DFT results

HfZr2CoNi2Al3 (Amm2), +2% biaxial strain in the (001) plane by DFT (r2SCAN) -> volume 16.0 Å^3/atom
Tl₂SbBi (F-43m) by DFT-PBEsol -> average DOS within approximately ±0.4 eV of the Fermi level 0.216 states/eV per atom, energy relative to the P-4m2 ordering 0.545 meV per atom
Al₂GeS (I-42d) by MACE-MPA-0 (machine-learned potential) -> volume 22.3 Å^3/atom
Ti₄Mo (I4/m), +1.5% strain applied along the [100] axis by DFT-PBEsol -> average DOS within approximately ±0.2 eV of the Fermi level 1.544 states/eV per atom, strain-induced change in total energy 1.018 meV per atom, tension-positive uniaxial stress 1.632 GPa